Simulation summary

PET-OMat-S (machine-learned potential) run on ordered TiAuCuIn0.5Al0.5 in P-4m2 finished: ΔHf = -0.29 eV/atom
r2SCAN+D3(BJ) run on Po3Se4S2 in P1 finished: ΔHf = -0.06 eV/atom
LDA run on TaGeP in P4/nmm (remark: doubtful: it includes the strain energy of another functional's geometry) finished: ΔHf = -0.52 eV/atom
r²SCAN run on YTiZr in P3m1 finished: ΔHf = 0.27 eV/atom
r²SCAN run on ordered Zr0.5Ti0.5NbN in Pm finished: ΔHf = -1.22 eV/atom
PBEsol run on KTlInNbTe4 in I222 finished: ΔHf = -0.38 eV/atom
r²SCAN run on NaLiCo2O4 in R-3m, 2 + 2 superlattice finished: ΔHf = -1.67 eV/atom
MACE-MPA-0 (machine-learned potential) run on Sc2CdO4 in R3m finished: ΔHf = -2.87 eV/atom